hexagonal WO2 (tungsten(IV) oxide) (space group P6_3/mmc) | HSE06@PBE | computed band-gap energy: 1.86 eV
FeB-type hafnium monosilicide, under biaxial strain of +1.5% in the (001) plane, other dimensions fixed | AM05 | computed band-gap energy: 0.00 eV